Computed values

[r2SCAN meta-GGA] nickel impurity at the CSL Σ3 (112)[1-10] symmetric tilt boundary in face-centred cubic rhodium, one solute atom per 0.71 nm² (remark: this method missed its lab check): segregation energy from a substitutional site in bulk Rh (negative if bound) (most stable site) = -0.13 eV
[DFT (PBEsol)] Zr at the Rh(111)/TiN(111) coincidence interface with N-terminated TiN, one solute atom per 1.00 nm², matched at 16:13 surface cells, rotated by 13.9°, TiN strained by -0.4% and -0.4% (remark: not checked against measurements; an idealized interface, with no sites tried inside the TiN): segregation energy from a substitutional site in bulk Rh (negative if bound) (most stable site) = -1.78 eV